{"compound": "Mg4Hg3O7", "space_group": "I4/mmm, #139", "method": "PET-OMAD-S (machine-learned potential)", "shear modulus (Hill average) [GPa]": 25.58, "Young's modulus (Hill average) [GPa]": 71.34, "elastic constant C11 [GPa]": 241.5, "elastic constant C12 [GPa]": 102.7, "elastic constant C13 [GPa]": 71.09, "elastic constant C33 [GPa]": 119.9}
{"compound": "In4S5Te", "space_group": "C2/m, #12", "method": "PET-OMAD-S (machine-learned potential)", "shear modulus (Hill average) [GPa]": 21.27, "Young's modulus (Hill average) [GPa]": 55.08, "Poisson's ratio (Hill average)": 0.295, "longitudinal speed of sound in a polycrystal [km/s]": 3.769, "transverse speed of sound in a polycrystal [km/s]": 2.034, "elastic Debye temperature [K]": 233.9}
{"compound": "Sr2Tl3GaP4", "space_group": "Cm", "method": "PET-MAD-S 1.6 (machine-learned potential)", "shear modulus (Hill average) [GPa]": 32.47, "Young's modulus (Hill average) [GPa]": 80.30, "highest zone-centre vibration of the computed cell [cm⁻¹]": 291.3, "energy of mixing from SrGa2P2 and SrTl2P2 in the R-3m structure [meV/atom]": 5.884, "Poisson's ratio (Hill average)": 0.237, "longitudinal speed of sound in a polycrystal [km/s]": 3.912}
{"compound": "ScTiAg8", "space_group": "P4/m", "method": "MACE-MPA-0 (machine-learned potential)", "shear modulus (Hill average) [GPa]": 32.00, "Young's modulus (Hill average) [GPa]": 85.93, "elastic constant C11 [GPa]": 126.2, "elastic constant C12 [GPa]": 73.56, "elastic constant C13 [GPa]": 79.41, "elastic constant C33 [GPa]": 105.5}
{"compound": "GaIn4As3Sb2", "space_group": "R3m, #160", "method": "PET-OMat-S (machine-learned potential)", "shear modulus (Hill average) [GPa]": 22.92, "Young's modulus (Hill average) [GPa]": 58.57, "elastic constant C11 [GPa]": 78.58, "elastic constant C12 [GPa]": 29.03, "elastic constant C13 [GPa]": 23.21, "elastic constant C33 [GPa]": 87.04}
{"compound": "Fe2AsPTe2", "space_group": "P-1, #2", "method": "DFT-PBEsol", "shear modulus (Hill average) [GPa]": 107.0, "Young's modulus (Hill average) [GPa]": 254.3, "highest zone-centre vibration of the computed cell [cm⁻¹]": 417.7, "energy of mixing from FePTe and FeAsTe in the P21/c structure [meV/atom]": 6.666, "Poisson's ratio (Hill average)": 0.188, "longitudinal speed of sound in a polycrystal [km/s]": 5.969}
{"compound": "B5P3AsSb", "space_group": "R3m", "method": "PET-MAD-S 1.6 (machine-learned potential)", "shear modulus (Hill average) [GPa]": 128.6, "Young's modulus (Hill average) [GPa]": 299.7, "elastic constant C11 [GPa]": 332.9, "elastic constant C12 [GPa]": 67.98, "elastic constant C13 [GPa]": 42.18, "elastic constant C33 [GPa]": 372.1}
{"compound": "KRb3Br3ClF4", "space_group": "Amm2, #38", "method": "SevenNet-l3i5 (machine-learned potential)", "shear modulus (Hill average) [GPa]": 6.26, "Young's modulus (Hill average) [GPa]": 16.65, "highest zone-centre vibration of the computed cell [cm⁻¹]": 320.7, "energy of mixing from KRb3Cl4F4 and KRb3Br4F4 in the Amm2 structure [meV/atom]": -2.261, "Poisson's ratio (Hill average)": 0.331, "longitudinal speed of sound in a polycrystal [km/s]": 2.766}